Computed values

Crystal & Symmetry & Theory & Calculated minimum direct band gap [eV] & observed \\
\hline
SnC2O6 & C2 & GGA-PBEsol & 3.278 & - \\
InAl3NAs3 & No. 8 & HSE06@PBE & 1.160 & - \\
tetragonal barium titanium oxide & - & B3LYP & 4.046 & smallest direct gap = 3.05 eV (298 K, optical absorption) \\
Ba2CaTeO6 & I4/m & HSE06@PBE & 4.769 & - \\